TiTaMoAl (Pmmm) | DFT-HSE06 | density of states within about 0.2 eV of the Fermi level: 0.660 states/eV per atom | mean Fermi velocity: 3.924 10⁵ m/s
V$_{4}$Nb intermetallic (R$\bar{3}$m), 12 GPa | DFT (LDA) | density of states within about 0.2 eV of the Fermi level: 1.608 states/eV per atom
CaY2SbN (P4/mmm) | HISS+SOC | density of states within about 0.2 eV of the Fermi level: 0.510 states/eV per atom
NbRh$_{5}$ intermetallic (Cmmm), biaxial ε$_{∥}$ = -2.4%, (001) plane | DFT (LDA) | density of states within about 0.2 eV of the Fermi level: 0.826 states/eV per atom
BaInGa$_{3}$ intermetallic (I$\bar{4}$m2), biaxial ε$_{∥}$ = +3%, (001) plane | rev-vdW-DF2 | density of states within about 0.2 eV of the Fermi level: 0.321 states/eV per atom | energy relative to the unstrained cell: 8.626 meV/atom | mean in-plane stress, positive in tension: 1.817 GPa
trigonal BaSi2 (P-3m1) | HISS | density of states within about 0.2 eV of the Fermi level: 0.168 states/eV per atom | mean Fermi velocity: 6.580 10⁵ m/s
WNi$_{2}$ intermetallic (Immm) | DFT-PBEsol | density of states within about 0.2 eV of the Fermi level: 0.604 states/eV per atom | mean Fermi velocity: 4.138 10⁵ m/s | shear modulus (Hill average): 113.7 GPa | Young's modulus (Hill average): 300.2 GPa | Poisson's ratio (Hill average): 0.320 | longitudinal speed of sound in a polycrystal: 5.567 km/s
Ti$_{2}$PdNiZn$_{2}$In$_{2}$ (P$\bar{4}$m2), cell parameters taken from Zr$_{2}$PdNiZn$_{2}$In$_{2}$ | BEEF-vdW | density of states within about 0.2 eV of the Fermi level: 0.624 states/eV per atom
Pd$_{5}$Pt intermetallic (P4/mmm), cell parameters taken from Pd$_{5}$Ni | DFT-PBEsol | density of states within about 0.2 eV of the Fermi level: 1.957 states/eV per atom
Heusler ZrPd2Al (Fm-3m) | DFT-HSE06 | density of states within about 0.2 eV of the Fermi level: 0.544 states/eV per atom | mean Fermi velocity: 4.937 10⁵ m/s
Sc$_{2}$Co$_{2}$MnFeGe$_{4}$ (C222) | rMS-RPBEl (remark: not the ground state) | density of states within about 0.2 eV of the Fermi level: 0.569 states/eV per atom | spin polarisation near the Fermi level: 9.01 % | largest spin moment on one atom: 3.039 μB
Ir2ZnGe (P4/mmm) | r²SCAN+SOC | density of states within about 0.2 eV of the Fermi level: 0.343 states/eV per atom